monoclinic HfO2 in P21/c, interstitial Ru, charge +3, spin 1/2, about Ci symmetry, nucleus: Hf with 7 O at 2.03 to 2.22 Å, 3.0 Å from the atom with the most spin, mean of 2 alike
functional: HSE06
remark: hardly checked against measurements for such a metal; the isotropic part lacks core polarization
¹⁷⁷Hf HFC principal value Aii (lowest in magnitude): 6.44 MHz
¹⁷⁷Hf A-tensor eigenvalue of intermediate magnitude: 7.07 MHz
¹⁷⁷Hf principal hyperfine coupling constant (largest in magnitude): 7.91 MHz

ordered Hf₀.₅Zr₀.₅O₂ in Pc, Fe at the Hf position, polar orthorhombic phase, Hf and Zr in alternate (001) planes, charge +2, spin 2, about C1 symmetry, nucleus: Hf with 7 O at 2.10 to 2.23 Å, 3.7 Å from the atom with the most spin
functional: HSE06
remark: hardly checked against measurements for such a metal; a lower, rearranged state exists; the ground state is unsure; the isotropic part lacks core polarization
¹⁷⁷Hf HFC principal value Aii (lowest in magnitude): -2.65 MHz
¹⁷⁷Hf A-tensor eigenvalue of intermediate magnitude: -2.71 MHz
¹⁷⁷Hf principal hyperfine coupling constant (largest in magnitude): -2.93 MHz